Q: What does TASK on r2SCAN geometries give for AlAs (F-43m) with Cd on 1.56% of the Al sites (3.4×10²⁰ cm⁻³) (periodic array of neutral dopants, at the undoped r2SCAN lattice, no spin-orbit coupling) (remark: not checked against measurements; its carriers are neither clearly free nor bound)?
A: The band velocity relative to the undoped band's, corrected for the dopant array's band folding, valence band, at the level one hole per dopant would reach is 0.80, the surviving spectral weight of the unfolded band (VB, at the energy for 1 hole/dopant) is 61 %, the Cd orbital weight in the valence band at E_F for one hole per dopant is 6.4 % and the valence-band projection onto the replaced host atom prior to doping, at the Fermi level of one hole per dopant is 0.2 %.

Task: estimate the r²SCAN result for heavily tellurium-doped β-Ga2O3 (C2/m) with dopants occupying 4.17% of the gallium sites (1.6×10²¹ atoms/cm³) (periodic array of neutral dopants, site beside 6 O, at the undoped r2SCAN lattice, site symmetry m, no spin-orbit coupling) (remark: not checked against measurements; another form is close in energy, and other methods may prefer it).
Answer: CB velocity ratio (doped/undoped, corrected for zone folding, at the E_F expected for 1 e⁻ per dopant) 0.85, retained spectral weight (unfolded conduction band, at the level for 1 electron/dopant) 69 %, Te contribution to the conduction band at the energy reached by filling it with one electron per dopant 12 % and contribution of the replaced host atom to the conduction band before doping, at the Fermi level for one electron per dopant 2.0 %

Q: What does r2SCAN+rVV10 on rev-vdW-DF2 geometries give for an ordered monolayer of the thiol C8H18S (R-SH → RS* + ½ H2, R = octyl) on bare TiN(100) (3.2 molecules per nm², 2 per cell) (remark: this kind of calculation missed its lab check; such changes were mostly too negative)?
A: The work function change upon coating is 1.00 eV.

Task: estimate the ωB97M-V with measured sublimation enthalpies and rev-vdW-DF2's formation energy of the solid result for the reaction 3 Al(C2H5)3(g) + Ni(CH2CHCH2)2(g) → NiAl(s) + 2 Al(CH2CHCH2)(C2H5)2(g) + 5 C2H4(g) + 5/2 H2(g) (remark: this method missed its lab check).
Answer: 298 K reaction enthalpy 1.34 eV

Task: estimate the rev-vdW-DF2 result for the reaction Ru(acac)2(CO)2* → Ru(acac)2(CO)* + CO* on Ru(0001) precovered with 3.8 NH per nm² (1.59 nm² cell, acac: acetylacetonate) (remark: this method missed its lab check on clean surfaces' barriers).
Answer: E_TS − E_IS, with the adsorbed reactant as initial state 0.15 eV and transition-state energy relative to that on the clean surface, both referenced to the gas phase 0.61 eV

Q: What does rev-vdW-DF2 give for the band of the antisymmetric deformation of CH3 bonded to two Si (the lower in wavenumber of 2 such; one mode per cell) at the reacting site after the step SiMe3(NMe2) → SiMe3* + NMe2* on clean β-Si3N4(0001) slab (1.5 nm² cell) (remark: such values missed their lab check in r2SCAN+rVV10; the product may have lower forms)?
A: The harmonic frequency is 1287 1/cm.

Task: estimate the r2SCAN+rVV10 result for an F atom (bonded to Si of the surface; F-surface Si 1.62 Å) of reacted XeF2 (split into Xe (with no bond to the surface) and 2 × F (on Si)) on p(2×2) asymmetric-dimer phase of clean Si0.5Ge0.5(100) (coverage 0.82 per nm²) (remark: one random arrangement of the alloy; other products may be lower).
Answer: height above the topmost non-hydrogen atom of the adsorbate-free surface 1.0 Å

Q: What does HSE06 on r2SCAN geometries give for an In atom (neighbours O at 2.10, 2.14, 2.14 and 2.21 Å; H at 1.80 Å; nearest metal In at 3.32 Å; 1.8 Å from the defect) at an O vacancy with one H 3.1 Å away (charge -1; as H on metal; the missing O was bonded to 4 In; the metals nearest to the vacant site are In at 1.7 Å, In at 1.9 Å, In at 2.2 Å, In at 3.1 Å and In at 3.7 Å) in amorphous InGaZnO_x (In/Ga/Zn molar ratio 10/1/1) (remark: such values missed their lab check, which had only other elements; a learned potential made the glass; it may ionize in a larger cell; metals trap two of the electrons, and in HSE06 such forms are almost never as stable as charge +1)?
A: The ¹¹⁵In quadrupolar coupling constant C_Q is -161 MHz and the EFG asymmetry parameter η is 0.76.

Q: What does B3LYP-D4/C-PCM with no outer waters give for the [Ba(H2SiO4)(H2O)8] species in an aqueous medium (distorted capped square antiprismatic, singlet, ligand bound by 1 O, protonated at O ×2; ligand, in any protonation state: silicate)?
A: The Ba–O(ligand) distance is 2.719 Å, the distance from Ba to the nearest coordinated water oxygen is 2.804 Å and the longest Ba–OH2 bond length is 2.964 Å.

Q: What does HSE06 give for a pair of neighbouring C_S substitutional defects in the same plane of a free-standing 2H-WS2 monolayer (remark: such values missed their lab check)?
A: The (-/2-) charge transition level above the VBM is 2.52 eV, the (-/2-) charge transition level below the CBM is -0.16 eV and the CTL (-1/-2) w.r.t. vacuum is -3.59 eV.

Q: What does CCSD(T)//ωB97X-D3(BJ) give for the gas-phase dissociation SeMePh → SePh + CH3 (remark: not checked against measurements)?
A: The D_0 is 2.52 eV.

Q: What does r2SCAN+rVV10 give for one C atom on free-standing monolayer 1H-WS2 with two S vacancies, one in each face and as close as they can be (at the transition state for passing through) (remark: bonds of the sheet break open)?
A: The total magnetic moment μ_tot (spin contribution) is 0.00 Bohr magnetons.

Q: What does binary-encounter-Bethe (BEB) theory on G0W0 levels//ωB97X-D3(BJ) give for gaseous V(O)Me (name: methyloxovanadium) (remark: not checked against measurements)?
A: The Maxwellian EII rate coefficient at kT_e = 2 eV is 3.8e-16 m³/s, the Maxwellian EII rate coefficient at kT_e = 3 eV is 2.6e-15 m³/s, the Maxwellian EII rate coefficient at kT_e = 5 eV is 1.5e-14 m³/s and the Maxwellian EII rate coefficient at kT_e = 10 eV is 7.1e-14 m³/s.

Q: What does HSE06 give for a near-interface N dangling bond back-bonded to three Ga for Si3N4 on polar GaN faces (0.9 Å into the GaN from interface 2, the N face, (000-1), of GaN against Si3N4, total charge 0, reaction: N• + H2 → N-H + H) (remark: one path at one site in one model; an end point may not be fully relaxed; not checked against measurements)?
A: The ΔE(∞), reactants and products each at infinite separation is -0.37 eV.

Task: estimate the HSE06 on r2SCAN geometries result for a Zn atom (bonded to 5 O; 3.92 Å from the defect) at an O vacancy (charge +2; the missing O was bonded to 4 Zn; nearest metals Zn at 2.1 Å, Zn at 2.4 Å, Zn at 2.6 Å, Zn at 3.0 Å and Ga at 3.2 Å) in a-GaZnO (Ga:Zn = 1:5) (remark: such values missed their lab check; a learned potential made the glass; includes a lasting rearrangement of the glass).
Answer: ⁶⁷Zn quadrupole coupling constant (C_Q) -15.4 MHz

Q: What does LC-ωPBE-D3(BJ)/SMD//B3LYP-D4 give for the splitting of the silicon model compound SiH2(SiH3)-SiH3 at the Si-Si bond by the F⁻ anion in water (4 further explicit waters, etchant at 1 mol/L, associative path) (remark: this method missed its lab check; the change with temperature is unreliable)?
A: The log10(k_Eyring/s⁻¹) per bond at 80 °C with 1 mol/L etchant is -6.4.

Task: estimate the LAK on r2SCAN geometries result for an In atom (bonded to 4 O; to 5 O without the defect; 2.32 Å from the defect) at an O vacancy with one H 2.7 Å away (charge -1; as H on metal; the missing O was bonded to 1 In, 1 Ga and 1 Zn; the metals nearest to the vacant site are Ga at 1.6 Å, Zn at 1.7 Å, In at 2.3 Å, Zn at 3.2 Å and Zn at 3.7 Å) in amorphous InGaZnO_x (In/Ga/Zn molar ratio 5/1/6) (remark: such values missed their lab check, which had only other elements; a learned potential made the glass; it may ionize in a larger cell; metals trap two of the electrons, and in HSE06 such forms are almost never as stable as charge +1).
Answer: ¹¹⁵In quadrupolar coupling constant C_Q -299 MHz

Q: What does r²SCAN give for a He interstitial defect (He_i) in cubic trimolybdenum silicide in Pm-3n, No. 223 (most stable site, He next to 3 Mo and 2 Si)?
A: The d_min(He-Mo) is 1.93 Å, the d_min(He-Si) is 2.29 Å and the distance from He to the nearest ideal Mo lattice site is 1.73 Å.

Q: What does DD-PBE0 on HSE06 geometries give for O-site N paired with Zr-site Hf (N_O–Hf_Zr) in m-zirconium(IV) oxide (charge 0, spin 1/2, on the O site with 3 Zr at a mean 2.09 Å, about C1 symmetry, nucleus: O with 3 Zr at 2.05 to 2.15 Å, 2.83 Å from the atom with the most spin) (remark: this charge is never the stable one)?
A: The isotropic hyperfine parameter a for ¹⁷O is -5.24 MHz, the ¹⁷O anisotropic HFCC A_aniso (A∥ = A_iso + 2A_aniso) is -4.23 MHz and the Voronoi spin population of the atom is 0.025 electrons.

Task: estimate the RPBE//rev-vdW-DF2 result for CH3I* dissociation to CH3* + I* over Si-terminated HfSi(210) (lattice constants b < c < a).
Answer: E_TS − E_IS, with the adsorbed reactant as initial state 0.83 eV and transition-state energy referenced to the vapour-phase reactant 0.41 eV

Q: What does spin-polarized r2SCAN+rVV10 on geometries relaxed without spin give for (001)-oriented polar orthorhombic Hf0.5Zr0.5O2 (space group Pca2_1) between short-circuited tantalum-terminated TaN(111) electrodes (8 cation planes thick, ordered alloy, rock-salt TaN strained to fit the film, abrupt single-domain model, polarization counted from cubic fluorite, with 1/2 F added for each outermost cation at its top interface) (remark: not checked against measurements; an electrode reconstructed)?
A: The net energy change on reversing the polarization from down to up is -0.06 J m-2.

Q: What does r2SCAN-D4/SMD//B3LYP-D4 with no outer waters and a literature proton hydration energy give for the solution-phase equilibrium [Bi(C5H7O2)(H2O)6]²⁺ ⇌ [Bi(C5H7O2)(OH)(H2O)2]⁺ + H⁺ + 3 H2O (solvent: water) (ligand, in any protonation state: acetylacetonate) (remark: the same calculation in ωB97M-V/SMD missed its lab check; the method's mean absolute error on like measurements is 4.0 log units)?
A: The −log₁₀ K_a (T = 25 °C) is -0.5.

Task: estimate the r²SCAN result for the 36 Ga atoms in amorphous InGaZnO_x (In/Ga/Zn molar ratio 2/3/1) (defect-free, quenched sample 4) (remark: not checked against measurements; a learned potential made the glass).
Answer: mean initial-state Ga 1s BE shift of the 24 atoms with 4 O nearest neighbors (vs. the overall Ga mean) 0.00 eV and mean initial-state Ga 1s BE shift of the 10 atoms with 5 O nearest neighbors (vs. the overall Ga mean) 0.05 eV

Task: estimate the PBEsol on r2SCAN geometries result for an additional silicon atom in the amorphous Ni50Ta50 matrix (relaxed from the largest voids, mean over sites) (remark: not checked against measurements; a learned potential made the glass).
Answer: solution energy relative to bulk Si -0.83 eV

Task: estimate the PBEsol on r2SCAN geometries result for Ag_i diffusion in hexagonal hafnium metal in P6_3/mmc, No. 194 (remark: not checked against measurements; too small to resolve in some methods; activation energies built on it missed their lab check).
Answer: activation energy for migration in three dimensions 0.14 eV

Task: estimate the r²SCAN result for one additional N atom incorporated in an amorphous Al60Ti40 matrix (in one cell, at the most stable site, with nearby atoms Al 1.99, Ti 2.03, Ti 2.03, Al 2.05, Ti 2.21, Ti 2.26 Å away, without zero-point energy) (remark: not checked against measurements; a learned potential made the glass).
Answer: energy change per atom on dissolving from N2 gas into the most stable site -2.97 eV

Q: What does r2SCAN ΔSCF give for a-InZnO (In:Zn = 1:5) (defect-free, quenched sample 6) (remark: such values missed their lab check; a learned potential made the glass)?
A: The offset of the average oxygen 1s minus indium 3d binding-energy difference from the crystalline In2O3 value is 0.07 eV and the offset of the average oxygen 1s minus zinc 2p binding-energy difference from the crystalline ZnO value is -0.57 eV.

Q: What does ωB97M-V/SMD//B3LYP-D4 give for the second transition state in the aqueous cleavage of the Si-O bond of Si(NH2)2(OH)-OSiH3 (a cluster model of silicon oxynitride) by HF with HCl (3 further explicit waters, etchant at 1 mol/L, its parts already together, associative path; at this point: H transfer)?
A: The bond order (Wiberg) of the Si–O linkage to the departing fragment is 0.69, the IAO charge on the central Si atom is 1.87 e and the IAO charge on the leaving O is -1.02 e.

Task: estimate the TASK on r2SCAN geometries result for AlN (P63mc) with S on 2.78% of the N sites (1.3×10²¹ cm⁻³) (periodic array of neutral dopants, at the undoped r2SCAN lattice, site symmetry m, no spin-orbit coupling) (remark: not checked against measurements; other states lie between the host-like edges).
Answer: calculated doping-induced band gap change between the host-like band edges 0.049 eV

Task: estimate the r2SCAN on r2SCAN+rVV10 geometries result for a surface O atom (bonded to H and 2 Hf; donating an H bond to O; 0.3 Å below the adsorbate-free surface's top heavy atom) beside reacted HBr (split into Br (on Hf) and H (on O)) on monoclinic HfO2(001) hydroxylated to 7.6 bridged OH groups/nm² (coverage 0.95 per nm²) (remark: other products may be lower).
Answer: Bader atomic charge q(O) in the electronic ground state -1.31 e and final-state Bader charge of O, including the core-hole charge -0.83 e

Task: estimate the B3LYP-D4/C-PCM result for the TS of Mo-O bond scission in MoO2(OH)-OMoO2OH (MoO3 cluster model) via acid hydrolysis by H3O⁺ in aqueous solution (no further explicit waters, etchant at 1 mol/L, hydrolysis; at this point: Mo-O breaks).
Answer: length of the Mo–O bond to the leaving group 2.993 Å and modulus of the imaginary frequency ω_i 31 1/cm

Task: estimate the PBEsol ΔSCF on r2SCAN+rVV10 geometries result for an O atom (in C12H10Co2O6; bonded to C; one of 5 alike) of reacted dicobalt hexacarbonyl tert-butylacetylene (rearranged) on Mo(110) with half a monolayer of O adsorbed at three-fold hollows in a (2×1) pattern (coverage 0.55 per nm²) (remark: its lab check passed, but had no case like this; other products may be lower).
Answer: O 1s core-level binding energy (CLBE, Fermi-level reference, aligned to one measured peak) 532.46 eV